First-principles data

Calculations on the reaction O-AlMeCl* + N2H4 → O-AlCl(NHNH2)* + CH4 (co-reactant's ligand exchange; following O-H* + AlMe2Cl → O-AlMeCl* + CH4; the grafted Al is bonded to one O and one OH of the surface) on α-cristobalite SiO₂(101) with a single-silanol surface concentration of 4.9 × 10¹⁴ cm⁻² (lateral cell size 1.63 nm²) with r²SCAN+rVV10 (remark: charges from the smooth valence density) yield an AIM charge of the reacting O atom in the transition structure of -1.51 e, an AIM charge of the reacting Al atom in the transition structure of 2.42 e, an AIM charge of the reacting C atom in the transition structure of -0.66 e and an AIM charge of the reacting N atom in the transition structure of -1.12 e.